First-principles data

crystal & case & theory & remark & result \\
\hline
amorphous SiO$_2$ with a methylated surface, used as a model of SiOCH, having 2.8 Si-CH$_3$ and 1.4 OH per square nanometer & reaction Ru(chd)(CO)3 → Ru(chd)(CO)2* + CO (Ru(chd)(CO)3 = tricarbonyl(1,3-cyclohexadiene)ruthenium) at a full inhibitor layer of acetic acid (bound by AcOH + OH* → C2H3O2* + H2O; 0.7 per nm²), 1.45 nm² cell & rev-vdW-DF2//r2SCAN+rVV10 & not checked against measurements; one patch of a glass that a learned potential made; the slab may have a lower form & reaction energy (from the separated reactants to the adsorbed products) 0.83 eV; reaction energy (from the separated reactants to the separated products) 1.04 eV \\
free-standing (011) slab of polar orthorhombic (Pca21) ZrO$_2$ with 8 cation layers & polar axis c, with 2 H2O taken up on each face and 1 × (H⁺ taken off on the positive face and H⁺ added on the negative face) per 38 Å² cell & PBEsol on r2SCAN+rVV10 geometries & not checked against measurements; rough, as the bare film leaves this phase & energy change from the bare film (per cell, taking up H2O, negative if favorable) -4.618 eV \\
the aqueous cleavage of the Si-N bond of Si(NHSiH3)(OSiH3)(OH)-NHSiH3 (a cluster model of silicon oxynitride) by HF2⁻ & 3 further explicit waters, etchant at 1 mol/L, associative path & ωB97M-V/SMD//B3LYP-D4 & this method missed its lab check & Gibbs energy of the third transition state relative to the separated reactants (Si-N breaks, 25 °C) 7.2 kJ/mol; Gibbs energy of the product complex relative to the separated reactants (25 °C) -34.1 kJ/mol \\
Zn and Ta co-doped wurtzite AlN (4.17% and 2.08% of cation sites, respectively) & stress-free, one quasi-random Al45Zn2TaN48 cell, lowest unconstrained path found for polarization reversal in 48 formula units & PBEsol & not checked against measurements & switching barrier 87.8 meV per formula unit \\